Computed values

crystal, symmetry, case, method, remark, ¹³C Fermi contact term a [MHz], dipolar ¹³C hyperfine coupling constant T (A∥ = a_iso + 2T) [MHz]
4H-silicon carbide, P6_3mc, "C-site P next to the O interstitial, 4H polytype, charge 0, spin 1/2, on the quasi-cubic site of C, about C1 symmetry, nucleus: C with 4 Si at 1.84 to 1.89 Å, 1.87 Å from the atom with the most spin", DD-PBE0 on HSE06 geometries, "this charge is never the stable one; probably depends on the cell's size; sensitive to the k-mesh; rough, as it's sensitive to the k-mesh", 53.7, 0.72